Simulation summary

Bi₄ZnMgSr₂ (I-4m2), (100) facet, 9.1 Å slab | r²SCAN | surface formation energy: 0.51 J/m2
Co3B2O6 (Pnnm), Al substituting for Co (site 1 of 2), 1 in 12 | HSE (remark: not the ground state) | computed largest eigenvalue gap in the neighborhood of the Fermi level: 1.933 eV | computed HOMO-LUMO gap: 1.933 eV | net magnetic moment of the simulation cell (spin only): 32 μ_B | highest spin moment of any atom: 2.709 μ_B